First-principles data

DFT (PBEsol) run on Cu3Au-type Ag3Au, (111) surface, thickness t = 7.0 Å finished: surface energy per unit area = 1.03 J/m²
DFT (PBEsol) run on ZrNbCN (No. 160), (11-20) surface, thickness t = 6.4 Å finished: surface energy per unit area = 3.05 J/m²
SevenNet-l3i5 (machine-learned potential) run on alpha-germanium monotelluride, (11-20) surface, thickness t = 12.5 Å finished: surface energy per unit area = 0.32 J/m²
DFT (PBE) run on PdNi (R-3m), (11-20) surface, 8.0 Å film (remark: doubtful: it includes the strain energy of another functional's geometry) finished: surface energy per unit area = 1.89 J/m²